First-principles data

Calculations on the Si_Y–Si_Y complex in cubic Y2O3 (Ia-3, #206) (charge +2, C1 symmetry, local vibrational mode: the 8th highest of 8) with r2SCAN yield a share of the mode's kinetic energy (on an O 1.69 Å from the defect's Si, the highest in share of 4 such) of 0.33, a share of the mode's kinetic energy (on an O 1.69 Å from the defect's Si, the 2nd highest in share of 4 such) of 0.30, a share of the mode's kinetic energy (on one of the defect's two Si) of 0.15, a share of the mode's kinetic energy (on an O 1.69 Å from the defect's Si, the 3rd highest in share of 4 such) of 0.07, a share of the mode's kinetic energy (on an O 1.66 Å from the defect's Si) of 0.05 and a share of the mode's kinetic energy (on an O 1.69 Å from the defect's Si, the 4th highest in share of 4 such) of 0.03.

Calculations on the F_i–F_i complex in wurtzite GaN (P6_3mc, #186) (charge -1, Cs symmetry, local vibrational mode: the 4th highest of 4 found about its light atoms, in a phonon gap) with r2SCAN yield a share of the mode's kinetic energy (on the defect's F with the shorter distance to its nearest Ga) of 0.20, a share of the mode's kinetic energy (on the defect's F with the longer distance to its nearest Ga) of 0.15, a share of the mode's kinetic energy (on a Ga 1.92 Å from the defect's F) of 0.11, a share of the mode's kinetic energy (on an N 2.29 Å from the defect's F) of 0.05, a share of the mode's kinetic energy (on a Ga 2.27 Å from the defect's F) of 0.02 and an angle of the motion from the c axis (for the defect's F with the shorter distance to its nearest Ga) of 73 degrees.

Calculations on the Mg_In–N_O complex in bixbyite In2O3 (charge +2, C1 symmetry, local vibrational mode: the highest of 2, mainly a stretch of O-N) with r2SCAN yield a share of the mode's kinetic energy (on the defect's N) of 0.54, a share of the mode's kinetic energy (on an O 1.26 Å from the defect's N) of 0.46 and an angle of the motion from a ⟨110⟩ direction (for the defect's N) of 6 degrees.

Calculations on the P_Ge–O_i complex in diamond-cubic Ge (at the measured lattice, charge +1, Cs symmetry, local vibrational mode: the 2nd highest of 4) with r2SCAN yield a share of the mode's kinetic energy (on the defect's P) of 0.45, a share of the mode's kinetic energy (on the defect's O) of 0.33, a share of the mode's kinetic energy (on a Ge 1.84 Å from the defect's O) of 0.21 and an angle of the motion from a ⟨100⟩ direction (for the defect's P) of 27 degrees.

With r2SCAN, we obtain for the B_Si–Sc_Si complex in 4H-SiC (4H polytype, charge 0, C1 symmetry, local vibrational mode: the highest of 3, mainly a stretch of C-B) (remark: may lie within the host's longitudinal optical band) a share of the mode's kinetic energy (on the defect's B) of 0.35, a share of the mode's kinetic energy (on a C 1.61 Å from the defect's B) of 0.24, a share of the mode's kinetic energy (on a nearby C) of 0.15, a share of the mode's kinetic energy (on a C 1.68 Å from the defect's B) of 0.03, a share of the mode's kinetic energy (on a C 1.67 Å from the defect's B) of 0.03 and an angle of the motion from the c axis (for the defect's B) of 62 degrees.

Calculations on the O_As–O_As complex in zinc-blende AlAs (charge +2, C2v symmetry, local vibrational mode: the 10th highest of 10 found about its light atoms, in a phonon gap) with r2SCAN (remark: further local modes may be missing) yield a share of the mode's kinetic energy (on an Al 1.90 Å from the defect's O) of 0.19, a share of the mode's kinetic energy (on an Al 1.94 Å from the defect's O, the highest in share of 4 such) of 0.06, a share of the mode's kinetic energy (on an Al 1.94 Å from the defect's O, the 2nd highest in share of 4 such) of 0.06, a share of the mode's kinetic energy (on the other of the defect's two O) of 0.06, a share of the mode's kinetic energy (on one of the defect's two O) of 0.05 and a share of the mode's kinetic energy (on an Al 1.94 Å from the defect's O, the 3rd highest in share of 4 such) of 0.05.

Calculations on the C_O–Si_Hf complex in o-HfO2 (Pca2_1, #29) (charge +1, at a 4-fold site of O, C1 symmetry, local vibrational mode: the 3rd highest of 4) with r2SCAN yield a share of the mode's kinetic energy (on an O 1.66 Å from the defect's Si, the higher in share of 2 such) of 0.28, a share of the mode's kinetic energy (on the defect's Si) of 0.18, a share of the mode's kinetic energy (on an O 1.66 Å from the defect's Si, the lower in share of 2 such) of 0.13, a share of the mode's kinetic energy (on an O 1.68 Å from the defect's Si) of 0.11, a share of the mode's kinetic energy (on the defect's C) of 0.10 and a share of the mode's kinetic energy (on an O 1.44 Å from the defect's C) of 0.09.

Calculations on the Al_Si–V_O complex in zircon-type HfSiO4 (charge 0, Cs symmetry, local vibrational mode: the highest of 2, in a phonon gap) with r2SCAN yield a share of the mode's kinetic energy (on an O 1.72 Å from the defect's Al, the higher in share of 2 such) of 0.30, a share of the mode's kinetic energy (on an O 1.72 Å from the defect's Al, the lower in share of 2 such) of 0.30, a share of the mode's kinetic energy (on the defect's Al) of 0.21 and an angle of the motion from the c axis (for the defect's Al) of 89 degrees.

With r2SCAN, we obtain for the Be_In–Sn_In complex in zinc-blende InP (charge 0, Cs symmetry, local vibrational mode: the 4th highest of 6, in a phonon gap) a share of the mode's kinetic energy (on a P 2.28 Å from the defect's Be) of 0.42, a share of the mode's kinetic energy (on the defect's Be) of 0.13, a share of the mode's kinetic energy (on a P 2.26 Å from the defect's Be, the higher in share of 2 such) of 0.12, a share of the mode's kinetic energy (on a P 2.32 Å from the defect's Be) of 0.06, a share of the mode's kinetic energy (on a P 2.26 Å from the defect's Be, the lower in share of 2 such) of 0.03 and a share of the mode's kinetic energy (on a nearby Sn) of 0.02.

With r2SCAN, we obtain for the O_S–Se_S complex in 2H-MoS2 (2H polytype, at the measured lattice, charge 0, C1 symmetry, local vibrational mode: the highest of 4) a share of the mode's kinetic energy (on the defect's O) of 0.84, a share of the mode's kinetic energy (on a Mo 2.06 Å from the defect's O, the higher in share of 2 such) of 0.03, a share of the mode's kinetic energy (on a Mo 2.06 Å from the defect's O, the lower in share of 2 such) of 0.03, a share of the mode's kinetic energy (on a Mo 2.07 Å from the defect's O) of 0.03 and an angle of the motion from the c axis (for the defect's O) of 2 degrees.

With r2SCAN, we obtain for the As_Ga–B_Ga complex in zinc-blende GaAs (charge +2, Cs symmetry, local vibrational mode: the highest of 3) a share of the mode's kinetic energy (on the defect's B) of 0.94, a share of the mode's kinetic energy (on an As 2.16 Å from the defect's B, the higher in share of 2 such) of 0.03, a share of the mode's kinetic energy (on an As 2.16 Å from the defect's B, the lower in share of 2 such) of 0.03 and an angle of the motion from a ⟨110⟩ direction (for the defect's B) of 0 degrees.